Calculated properties

According to LAK on r2SCAN geometries, an O atom (bonded to 1 In and 3 Ga; 3.99 Å from the defect) at an O vacancy holding one H (charge +1; as H on metal; the missing O was bonded to 1 In and 2 Ga; nearest metals Ga at 1.8 Å, Ga at 1.9 Å, In at 2.1 Å, Ga at 3.0 Å and Ga at 3.3 Å) in amorphous In-Ga oxide (In:Ga = 1:2) (remark: such values missed their lab check; a learned potential made the glass) has an electric quadrupole coupling constant C_Q of the O-17 nucleus of 2.37 MHz.
At the HSE06 on r2SCAN geometries level, an O atom (bonded to 2 In and 2 Zn; 3.16 Å from the defect) at an O vacancy with one H 2.4 Å away (charge -1; as H on metal; the missing O was bonded to 2 In and 2 Zn; the metals nearest to the vacant site are In at 1.8 Å, Zn at 2.2 Å, In at 2.4 Å, Zn at 2.4 Å and Zn at 3.5 Å) in amorphous In-Zn oxide (In:Zn = 1:2) (remark: such values missed their lab check; a learned potential made the glass; it may ionize in a larger cell; metals trap two of the electrons, and in HSE06 such forms are almost never as stable as charge +1) shows an electric quadrupole coupling constant C_Q of the O-17 nucleus of 1.07 MHz.
According to LAK on r2SCAN geometries, an O atom (bonded to 1 In and 2 Ga; 2.94 Å from the defect) at an O vacancy holding one H (charge -1; as H on metal; the missing O was bonded to 1 In and 2 Ga; nearest metals Ga at 1.7 Å, In at 2.0 Å, Ga at 3.0 Å, Ga at 3.5 Å and Ga at 3.5 Å) in amorphous indium gallium oxide with an atomic In:Ga ratio of 1:1 (remark: such values missed their lab check; a learned potential made the glass; it may ionize in a larger cell; metals trap two of the electrons, and in HSE06 such forms are almost never as stable as charge +1; includes a lasting rearrangement of the glass) has an electric quadrupole coupling constant C_Q of the O-17 nucleus of -2.15 MHz.
According to LAK on r2SCAN geometries, an O atom (bonded to 3 In and 1 Ga at 1.79 to 2.59 Å) in amorphous oxide with a metal composition of In:Ga:Zn = 3:2:1 (defect-free, quenched sample 4) (remark: such values missed their lab check; a learned potential made the glass) has an electric quadrupole coupling constant C_Q of the O-17 nucleus of -2.96 MHz.
At the LAK on r2SCAN geometries level, an O atom (of a hydroxyl; neighbours Ga at 1.85 Å (which has 4 O), Zn at 2.20 Å (4 O), In at 2.22 Å (5 O); H at 1.015 Å; 1.01 Å from the defect) at interstitial H (charge +1; as a hydroxyl; nearest metals Ga at 2.5 Å, In at 2.7 Å, Zn at 2.7 Å, Zn at 2.7 Å and Zn at 2.9 Å) in amorphous oxide with a metal composition of In:Ga:Zn = 1:1:2 (remark: such values missed their lab check; a learned potential made the glass) shows an electric quadrupole coupling constant C_Q of the O-17 nucleus of -4.67 MHz and a ηQ of 0.57.
At the HSE06 on r2SCAN geometries level, an O atom (bonded to 1 Ga and 3 Zn; 3.57 Å from the defect) at an O vacancy holding one H (charge -1; as H on metal; the missing O was bonded to 2 Ga and 1 Zn; nearest metals Ga at 1.6 Å, Zn at 2.0 Å, Ga at 2.9 Å, Zn at 3.0 Å and Zn at 3.3 Å) in amorphous Ga-Zn oxide (Ga:Zn = 1:5) (remark: such values missed their lab check; a learned potential made the glass; metals trap two of the electrons, and in HSE06 such forms are almost never as stable as charge +1) shows an electric quadrupole coupling constant C_Q of the O-17 nucleus of -2.92 MHz.
According to r2SCAN, an O atom (bonded to 3 In and 1 Zn; 3.47 Å from the defect) at an O vacancy (charge 0; the missing O was bonded to 2 In and 1 Zn; nearest metals Zn at 1.7 Å, In at 2.1 Å, In at 2.5 Å, Zn at 2.7 Å and In at 3.0 Å) in amorphous indium zinc oxide with an atomic In:Zn ratio of 5:1 (remark: such values missed their lab check; a learned potential made the glass; it may ionize in a larger cell) has an electric quadrupole coupling constant C_Q of the O-17 nucleus of 3.22 MHz and a ηQ of 0.79.
According to LAK on r2SCAN geometries, an O atom (bonded to 2 Ga and 1 Zn; 2.69 Å from the defect) at an O vacancy (charge 0; the missing O was bonded to 2 Ga and 1 Zn; nearest metals Ga at 1.4 Å, Zn at 1.7 Å, Ga at 1.8 Å, Zn at 3.3 Å and Ga at 3.5 Å) in amorphous gallium zinc oxide with an atomic Ga:Zn ratio of 2:1 (remark: such values missed their lab check; a learned potential made the glass) has an electric quadrupole coupling constant C_Q of the O-17 nucleus of 4.57 MHz.
At the LAK on r2SCAN geometries level, an O atom (bonded to 1 In, 2 Ga and 1 Zn; to 1 In and 2 Ga without the defect; 3.91 Å from the defect) at an O vacancy with one H 3.5 Å away (charge -1; as H on metal; the missing O was bonded to 1 In and 3 Zn; the metals nearest to the vacant site are In at 1.6 Å, In at 1.8 Å, Zn at 2.0 Å, Zn at 3.6 Å and In at 3.9 Å) in InGaZnO4 quenched into the amorphous state at 270 K ps⁻¹ (remark: such values missed their lab check; a learned potential made the glass; metals trap two of the electrons, and in HSE06 such forms are almost never as stable as charge +1; includes a lasting rearrangement of the glass) shows an electric quadrupole coupling constant C_Q of the O-17 nucleus of 2.99 MHz.
At the LAK on r2SCAN geometries level, an O atom (of a hydroxyl; neighbours Ga at 1.99 Å (which has 5 O), Ga at 2.01 Å (6 O), In at 2.31 Å (6 O); H at 1.022 Å; 1.02 Å from the defect) at interstitial H (charge +1; as a hydroxyl; nearest metals Ga at 2.4 Å, Ga at 2.4 Å, Ga at 2.4 Å, In at 2.8 Å and In at 2.9 Å) in amorphous indium gallium oxide with an atomic In:Ga ratio of 2:1 (remark: such values missed their lab check; a learned potential made the glass; the sign means little, as η is near 1) shows an electric quadrupole coupling constant C_Q of the O-17 nucleus of -3.25 MHz and a ηQ of 0.89.
At the LAK on r2SCAN geometries level, an O atom (bonded to 2 In and 2 Zn; 3.09 Å from the defect) at an O vacancy holding two H (charge 0; as two H on metals; the missing O was bonded to 2 In and 2 Zn; nearest metals Zn at 2.0 Å, In at 2.1 Å, Zn at 2.5 Å, In at 2.7 Å and In at 3.4 Å) in amorphous In-Zn oxide (In:Zn = 1:1) (remark: such values missed their lab check; a learned potential made the glass; the structure isn't a minimum in HSE06) shows an electric quadrupole coupling constant C_Q of the O-17 nucleus of 2.78 MHz.
According to LAK on r2SCAN geometries, an O atom (bonded to 3 Ga; 2.19 Å from the defect) at an O vacancy with one H 2.5 Å away (charge -1; as H on metal; the missing O was bonded to 3 Ga; the metals nearest to the vacant site are Ga at 1.1 Å, Ga at 1.6 Å, Ga at 2.5 Å, Ga at 3.1 Å and Ga at 3.4 Å) in amorphous Ga2O3 (remark: such values missed their lab check; a learned potential made the glass; metals trap two of the electrons) has an electric quadrupole coupling constant C_Q of the O-17 nucleus of 6.25 MHz.
At the LAK on r2SCAN geometries level, an O atom (neighbours Zn at 1.92 Å (which has 4 O), Zn at 2.04 Å (4 O), Ga at 2.08 Å (4 O), In at 2.12 Å (5 O); 2.49 Å from the defect) at an O vacancy (charge 0; the missing O was bonded to 2 Ga and 2 Zn; nearest metals Ga at 1.5 Å, Ga at 1.6 Å, Zn at 2.5 Å, Zn at 2.8 Å and Zn at 3.3 Å) in amorphous oxide with a metal composition of In:Ga:Zn = 1:1:4 (remark: such values missed their lab check; a learned potential made the glass; includes a lasting rearrangement of the glass) shows an electric quadrupole coupling constant C_Q of the O-17 nucleus of 1.60 MHz and a ηQ of 0.32.
At the r2SCAN level, an O atom (bonded to 1 In and 3 Zn; 2.94 Å from the defect) at an O vacancy with one H 2.3 Å away (charge -1; as H on metal; the missing O was bonded to 1 In and 4 Zn; the metals nearest to the vacant site are Zn at 1.5 Å, Zn at 1.7 Å, Zn at 2.0 Å, Zn at 2.4 Å and In at 2.4 Å) in amorphous indium zinc oxide with an atomic In:Zn ratio of 1:5 (remark: such values missed their lab check; a learned potential made the glass; it may ionize in a larger cell; metals trap two of the electrons, and in HSE06 such forms are almost never as stable as charge +1) shows an electric quadrupole coupling constant C_Q of the O-17 nucleus of -2.90 MHz and a ηQ of 0.20.
According to LAK on r2SCAN geometries, an O atom (bonded to 3 In; 3.74 Å from the defect) at interstitial H (charge +1; as a hydroxyl; nearest metals In at 2.4 Å, In at 2.6 Å, In at 2.7 Å, In at 2.9 Å and In at 3.0 Å) in amorphous In2O3 (remark: such values missed their lab check; a learned potential made the glass) has an electric quadrupole coupling constant C_Q of the O-17 nucleus of 4.43 MHz.
According to r2SCAN with semicore states, an O atom (bonded to 2 Ga and 1 Zn at 1.83 to 1.92 Å) in amorphous oxide with a metal composition of In:Ga:Zn = 1:2:1 (defect-free, quenched sample 5) (remark: such values missed their lab check; a learned potential made the glass) has an electric quadrupole coupling constant C_Q of the O-17 nucleus of -4.21 MHz.
At the r2SCAN level, an O atom (bonded to 1 In and 3 Ga; 3.71 Å from the defect) at interstitial H (charge +1; as a hydroxyl; nearest metals Ga at 2.3 Å, Zn at 2.3 Å, Ga at 2.4 Å, Ga at 2.5 Å and In at 2.8 Å) in amorphous oxide with a metal composition of In:Ga:Zn = 1:4:1 (remark: such values missed their lab check; a learned potential made the glass) shows an electric quadrupole coupling constant C_Q of the O-17 nucleus of 1.58 MHz and a ηQ of 0.73.
At the LAK on r2SCAN geometries level, an O atom (bonded to 3 In and 1 Zn at 2.04 to 2.41 Å) in amorphous indium zinc oxide with an atomic In:Zn ratio of 2:1 (defect-free, quenched sample 4) (remark: such values missed their lab check; a learned potential made the glass) shows an electric quadrupole coupling constant C_Q of the O-17 nucleus of 3.94 MHz.
At the r2SCAN level, an O atom (bonded to 2 In, 1 Ga and 1 Zn; 2.92 Å from the defect) at interstitial H (charge -1; as a hydroxyl; nearest metals Zn at 2.4 Å, In at 2.5 Å, Zn at 2.7 Å, In at 2.8 Å and In at 3.0 Å) in amorphous In-Ga-Zn oxide (In:Ga:Zn = 4:1:1) (remark: such values missed their lab check; a learned potential made the glass; it may ionize in a larger cell; metals trap two of the electrons, and in HSE06 such forms are almost never as stable as charge +1) shows an electric quadrupole coupling constant C_Q of the O-17 nucleus of -2.46 MHz and a ηQ of 0.19.
According to LAK on r2SCAN geometries, an O atom (of a hydroxyl; neighbours Zn at 1.94 Å (which has 4 O), Zn at 1.95 Å (3 O); H at 0.976 Å; 0.98 Å from the defect) at interstitial H (charge -1; as a hydroxyl; nearest metals Zn at 2.5 Å, Zn at 2.6 Å, Ga at 2.6 Å, Zn at 2.7 Å and Zn at 3.0 Å) in amorphous oxide with a metal composition of In:Ga:Zn = 5:1:6 (remark: such values missed their lab check; a learned potential made the glass; it may ionize in a larger cell; metals trap two of the electrons, and in HSE06 such forms are almost never as stable as charge +1; includes a lasting rearrangement of the glass) has an electric quadrupole coupling constant C_Q of the O-17 nucleus of -5.64 MHz and a ηQ of 0.66.
According to HSE06 on r2SCAN geometries, an O atom (bonded to 4 In; 3.15 Å from the defect) at an O vacancy (charge +2; the missing O was bonded to 3 In; nearest metals In at 2.4 Å, In at 2.6 Å, In at 2.8 Å, In at 2.8 Å and Ga at 2.9 Å) in amorphous In-Ga oxide (In:Ga = 3:1) (remark: such values missed their lab check; a learned potential made the glass) has an electric quadrupole coupling constant C_Q of the O-17 nucleus of 4.19 MHz.
At the HSE06 on r2SCAN geometries level, an O atom (bonded to 2 In, 1 Ga and 1 Zn; 2.75 Å from the defect) at interstitial H (charge -1; as H on metal; nearest metals In at 1.9 Å, In at 2.5 Å, In at 2.5 Å, Zn at 2.5 Å and Ga at 2.7 Å) in amorphous oxide with a metal composition of In:Ga:Zn = 2:1:3 (remark: such values missed their lab check; a learned potential made the glass; usually not the lowest form at this charge) shows an electric quadrupole coupling constant C_Q of the O-17 nucleus of 2.44 MHz.
At the r2SCAN level, an O atom (bonded to 1 In and 3 Ga; to 1 In and 2 Ga without the defect; 2.50 Å from the defect) at an O vacancy holding one H (charge -1; as H on metal; the missing O was bonded to 3 Ga; nearest metals Ga at 1.9 Å, Ga at 2.1 Å, Ga at 2.2 Å, Ga at 3.2 Å and Ga at 3.3 Å) in amorphous In-Ga oxide (In:Ga = 1:5) (remark: such values missed their lab check; a learned potential made the glass; metals trap two of the electrons, and in HSE06 such forms are almost never as stable as charge +1) shows an electric quadrupole coupling constant C_Q of the O-17 nucleus of -2.78 MHz and a ηQ of 0.74.
At the HSE06 on r2SCAN geometries level, an O atom (bonded to 2 Ga and 1 Zn; 3.54 Å from the defect) at an O vacancy (charge +2; the missing O was bonded to 4 Zn; nearest metals Zn at 1.9 Å, Zn at 2.1 Å, Zn at 2.4 Å, Zn at 3.0 Å and Zn at 3.3 Å) in amorphous Ga-Zn oxide (Ga:Zn = 1:2) (remark: such values missed their lab check; a learned potential made the glass) shows an electric quadrupole coupling constant C_Q of the O-17 nucleus of 4.54 MHz.
According to LAK on r2SCAN geometries, an O atom (bonded to 2 In and 1 Ga; 3.60 Å from the defect) at an O vacancy holding two H (charge +2; as one H on metal and a hydroxyl; the missing O was bonded to 1 In and 2 Ga; nearest metals Ga at 1.8 Å, In at 2.2 Å, Ga at 2.5 Å, Ga at 3.4 Å and Ga at 3.8 Å) in amorphous oxide with a metal composition of In:Ga:Zn = 2:3:1 (remark: such values missed their lab check; a learned potential made the glass) has an electric quadrupole coupling constant C_Q of the O-17 nucleus of 4.21 MHz.
At the LAK on r2SCAN geometries level, an O atom (bonded to 3 Ga; 2.53 Å from the defect) at interstitial H (charge -1; as a hydroxyl; nearest metals Ga at 2.3 Å, Ga at 2.4 Å, Ga at 2.6 Å, Ga at 2.7 Å and Zn at 3.1 Å) in amorphous gallium zinc oxide with an atomic Ga:Zn ratio of 5:1 (remark: such values missed their lab check; a learned potential made the glass; metals trap two of the electrons) shows an electric quadrupole coupling constant C_Q of the O-17 nucleus of 5.14 MHz.
At the LAK on r2SCAN geometries level, an O atom (bonded to 3 In and 1 Ga; to 2 In and 1 Ga without the defect; 2.67 Å from the defect) at interstitial H (charge +1; as a hydroxyl; nearest metals Ga at 2.4 Å, Zn at 2.4 Å, Zn at 2.7 Å, In at 3.0 Å and In at 3.2 Å) in amorphous In-Ga-Zn oxide (In:Ga:Zn = 3:1:1) (remark: such values missed their lab check; a learned potential made the glass) shows an electric quadrupole coupling constant C_Q of the O-17 nucleus of -2.60 MHz.
According to LAK on r2SCAN geometries, an O atom (bonded to 4 In; 3.05 Å from the defect) at interstitial H (charge +1; as a hydroxyl; nearest metals In at 2.7 Å, In at 2.7 Å, In at 2.7 Å, In at 3.2 Å and In at 3.2 Å) in amorphous oxide with a metal composition of In:Ga:Zn = 10:1:1 (remark: such values missed their lab check; a learned potential made the glass; the structure isn't a minimum in HSE06) has an electric quadrupole coupling constant C_Q of the O-17 nucleus of 2.18 MHz.